Simulation summary

CTi<sub>6</sub> in P-31m by PBEsol => C<sub>33</sub> 237.1 GPa, C<sub>44</sub> 63.09 GPa, Poisson's ratio ν<sub>H</sub> in the Hill approximation 0.275, longitudinal acoustic velocity (polycrystalline average) 6.970 km/s, isotropic aggregate V<sub>S</sub> 3.881 km/s, Debye temperature from elastic wave velocities 517.8 K
ordered PtSSe<sub>0.5</sub>Te<sub>0.5</sub> in P2<sub>1</sub>/m, pressure: 0.5 GPa by rev-vdW-DF2 => cell volume per atom 20.5 A^3/atom
GeMnNi in P6<sub>3</sub>/mmc, 90° spiral magnetic order by rVV10 (remark: doubtful) => relative total energy (ferromagnetic start = 0) 30.76 meV per Mn atom
ordered Hf<sub>0.25</sub>Zr<sub>0.75</sub>Sb<sub>0.5</sub>P<sub>0.5</sub> in P3m1 by HSE06 => heat of formation -1.27 eV/atom
AlPd<sub>2</sub>SrZn in I-4m2 by rSCAN => N(E) within ~0.2 eV of E<sub>F</sub> 0.410 states/eV per atom
NdPd2Sn2 in I4/mmm, on the lattice of NdPd2Ge2 by PBEsol => total magnetic moment per atom 0.69 μB/atom
AgCuHgS<sub>4</sub>Si in I-4 by PET-OMAD-S+D3(BJ) (machine-learned potential) => C<sub>44</sub> 25.97 GPa, Poisson's ratio ν<sub>H</sub> in the Hill approximation 0.380, longitudinal acoustic velocity (polycrystalline average) 4.410 km/s, isotropic aggregate V<sub>S</sub> 1.941 km/s, Debye temperature from elastic wave velocities 242.3 K
ordered Hg<sub>0.6</sub>Zn<sub>0.4</sub>Te in Cm by AM05 (remark: doubtful: the gap is so narrow that the bands may be inverted) => effective mass of electrons 0.03 m_e